[DFT-r2SCAN] TbNiAl4 [Cmcm] (remark: 4f levels left out): theoretical band gap = 0.00 eV
[DFT-r2SCAN] NaBa2VO5 [P21/m]: theoretical band gap = 2.16 eV
[DFT-PBE] rhombohedral NbSeS [No. 160], without spin polarization: theoretical band gap = 0.00 eV
[DFT-HSE06] monoclinic TlPb2Cl7 [No. 11]: theoretical band gap = 3.04 eV
[DFT-HSE06] tetragonal GaAlTe5 [No. 82]: theoretical band gap = 1.77 eV
[DFT-r2SCAN] orthorhombic strontium thiogallate [No. 66]: theoretical band gap = 3.14 eV [lab value: SrGa2S4 (orthorhombic, Fddd): band gap = 4.4 eV]
[r²SCAN+rVV10] triclinic Tl3AlTeI4 [No. 1]: theoretical band gap = 1.88 eV
[DFT-r2SCAN] PrNiGe3 [I4mm] (remark: 4f levels left out): theoretical band gap = 0.00 eV
[DFT-PBE] hexagonal RaAu2 [No. 191]: theoretical band gap = 0.00 eV
[DFT-HSE06] ZnSO4·H2O [C2/c]: theoretical band gap = 6.63 eV
[DFT-HSE06] monoclinic K2CdSiO4 [No. 4]: theoretical band gap = 4.39 eV
[r²SCAN+rVV10] tetragonal CsMo2As2 [No. 139], without spin polarization: theoretical band gap = 0.00 eV
[DFT-HSE06] monoclinic Tl2Sn2S3 [No. 15]: theoretical band gap = 1.08 eV
[DFT-HSE06] monoclinic Hg2GeO4 [No. 15]: theoretical band gap = 2.55 eV
[DFT-HSE06] orthorhombic ThAlCN [No. 63]: theoretical band gap = 0.00 eV
[DFT-HSE06] hexagonal Li3OI [No. 194]: theoretical band gap = 3.57 eV